film of monoclinic MoO2(10-1) on NiWO4(120); r2SCAN+rVV10; shortest distance across 1.97 Å; interface dipole 0.711 eV
film of PaAs2(001) on GaP(100); r2SCAN+rVV10; shortest distance across 2.62 Å; interface dipole -0.178 eV
film of Ni2Si(101) on Sb2TeSe2(0001); r2SCAN+rVV10; shortest distance across 2.46 Å; interface dipole 0.636 eV
P6/mmm YB2(11-20) on P-4m2 InGaSb2(100) [zincblende (110)]; r2SCAN+rVV10; shortest distance across 2.07 Å; interface dipole -1.23 eV
film of SrPd5(10-10) on KTbS2(10-14); r2SCAN+rVV10; shortest distance across 2.28 Å; interface dipole 1.55 eV
P4/mmm NbIr(110) on F-43m InP(110); r2SCAN+rVV10; shortest distance across 2.47 Å; interface dipole 0.108 eV
film of Al(110) on Y2Ti2O7(110); r2SCAN+rVV10; shortest distance across 1.76 Å; interface dipole 1.25 eV
I4/mcm Pt3Ge(112) on I41/amd Mg2NF(101); r2SCAN+rVV10; shortest distance across 1.88 Å; interface dipole 2.42 eV
P63/mmc Zn(0001) on Pbcn MgTe2O5(010); r2SCAN+rVV10; shortest distance across 2.21 Å; interface dipole 0.480 eV
film of TiP2S6(100) on Cu2ZnSnS4(100); r2SCAN+rVV10; shortest distance across 2.19 Å
film of Sn(100) on SrTiO3(100); r2SCAN+rVV10; shortest distance across 2.23 Å; interface dipole 2.40 eV
film of Al(111) on Ca2PI(0001); r2SCAN+rVV10; shortest distance across 3.43 Å; interface dipole 0.295 eV
film of hexagonal C(0001) on ZnSiN2(100); r2SCAN+rVV10; shortest distance across 3.00 Å; interface dipole -0.540 eV
I4/mmm MoSi2(001) on Pmn21 Cu2CdSiSe4(010); r2SCAN+rVV10; shortest distance across 2.25 Å; interface dipole 0.246 eV
Fm-3m TiC(100) on Fd-3m Ge(100); r2SCAN+rVV10; shortest distance across 1.99 Å; interface dipole 0.243 eV
film of WC(10-10) on GaSb(100); r2SCAN+rVV10; shortest distance across 2.19 Å
film of LaMg2(111) on WSe2(0001); r2SCAN+rVV10; shortest distance across 2.86 Å; interface dipole -1.00 eV
film of Bi(01-12) on AgI(110), coincidence cell 3; r2SCAN+rVV10; shortest distance across 2.93 Å; interface dipole -0.941 eV
Pm-3m FeCo(110) on Ia-3 Sc2O3(110); r2SCAN+rVV10; shortest distance across 2.01 Å; interface dipole 2.08 eV
film of LuMg(100) on rhombohedral Ga2O3(01-12); r2SCAN+rVV10; shortest distance across 2.12 Å; interface dipole -0.392 eV
film of PdCu3(110) on In2O3(110); r2SCAN+rVV10; shortest distance across 1.90 Å; interface dipole -0.143 eV
film of Cu3Al(100) on ZnSb2O6(101); r2SCAN+rVV10; shortest distance across 1.74 Å; interface dipole -1.06 eV
I4/m Hf5Te4(110) on Pnma Ca2Ge(001); r2SCAN+rVV10; shortest distance across 2.76 Å; interface dipole 0.745 eV
P63/mmc Co(0001) on P-3m1 BaMg2As2(10-11); r2SCAN+rVV10; shortest distance across 2.57 Å; interface dipole 2.46 eV